Computed values

crystal  case  theory  remark  charge state stable throughout the band gap of GaN [e]
O at the N site near the GaN(0001) interface with Al2O3 on top  1.1 Å into the GaN from interface 2, the N face, (000-1), of GaN against Al2O3, at a site bonded to 1 Al + 3 Ga  HISS  one site in one model; shallow levels aren't counted  1
Si DB (N_3 back-bonds) with added F near the Si3N4/GaN(1-100) interface  4.5 Å into the amorphous Si3N4 from interface 1  HISS  one site in one model; shallow levels aren't counted; a lower structure may be missing  0.00
(V_O + 2F) defect near the interface of SiO2 on the polar surfaces of GaN  1.4 Å into the amorphous SiO2 from interface 2, the N face, (000-1), of GaN against SiO2  HISS  one site in one model; shallow levels aren't counted  0.00